Computed values

Within TASK, an interfacial As dangling bond backed by two Ga and one Al, with H added, in Al$_{2}$O$_{3}$ on As-terminated GaAs(001) (interface 2: GaAs(001)/Al$_{2}$O$_{3}$, lower GaAs face, As termination, 1.0 Å into GaAs) (remark: one site in one model; a metastable level in HSE06; a lower structure may be missing; a nearby site is lower; a lower state of another sort isn't counted; the same calculation in HSE06 missed its lab check) is found to have a thermodynamic charge-state transition energy (+2/+1) from the valence band top of GaAs of 0.65 eV.